Calculated properties

## Si3N in Cmmm
r2SCAN+rVV10 results
formation energy: 0.58 eV per atom

## CrCo2Ge in P4/mmm, at 6 GPa
MS-B86bl results
magnetic moment: 1.00 μB per atom

## Ti3AlN in Pm-3m, +2.4% uniaxial strain along [001]
BLYP results
energy relative to the unstrained cell: -0.325 meV/atom
uniaxial stress, positive in tension: 0.310 GPa

## Fe2MgO3 in Immm
GGA-PBEsol results
magnetic moment: 1.33 μB per atom

## PtReS4 in C2/m
LDA results
density of states within about 0.2 eV of the Fermi level: 0.506 states/eV per atom

## Cu3Mn2Hf in P4/mmm
GGA-PBEsol results
formation energy: 0.15 eV per atom

## AlAu in P21/m, ε_[001] = +1.5%, uniaxial
LDA results
density of states within about 0.2 eV of the Fermi level: 0.243 states/eV per atom

## Cu3SbTe4 in Pmm2, Amm2 site ordering
HSE06 results
density of states within about 0.4 eV of the Fermi level: 0.315 states/eV per atom

## ordered Mg0.5Hg0.5Te in Pmn21, [010] axis strained by +1.5%, remaining dimensions unchanged
rSCAN results
hole mass (harmonic mean over directions): 0.449 m_e
energy relative to the unstrained cell: 1.385 meV/atom
uniaxial stress, positive in tension: 0.862 GPa

## Al3PtCo2 in Cmmm
HISS results
volume: 12.1 Å³ per atom

## Pd5MnCd4 in P4/mmm, ferromagnetic configuration
GGA-PBEsol results
volume: 16.1 Å³ per atom

## GaRhLi2 in F-43m, ε_biax = +2.4% in the (001) plane, all other strains zero
N12 results
density of states within about 0.2 eV of the Fermi level: 0.351 states/eV per atom
mean Fermi velocity: 7.421 10⁵ m/s
energy relative to the unstrained cell: 7.906 meV/atom
mean in-plane stress, positive in tension: 4.241 GPa

## ordered Ga2.5Al0.5N2As in Cm
PET-OMat-S (machine-learned potential) results
shear modulus (Hill average): 58.91 GPa
Young's modulus (Hill average): 149.9 GPa
Poisson's ratio (Hill average): 0.273
longitudinal speed of sound in a polycrystal: 5.876 km/s
transverse speed of sound in a polycrystal: 3.285 km/s
elastic Debye temperature: 444.1 K

## Sr2Ca3Ni2 in C2/m
LDA results
volume: 27.6 Å³ per atom

## Ga2Al2B3As7 in R3m
MACE-MPA-0 (machine-learned potential) results
volume: 19.3 Å³ per atom

## K4NaLiB2P4 in Cm, at 2 GPa
GGA-PBEsol results
volume: 23.3 Å³ per atom